1. half-Heusler ZrPtPb: mBJ theoretical Tran–Blaha modified Becke–Johnson (TB-mBJ) electronic band gap 0.89 eV
2. Rb3SmSb2 [Ibam]: mBJ (remark: 4f levels left out) theoretical Tran–Blaha modified Becke–Johnson (TB-mBJ) electronic band gap 1.54 eV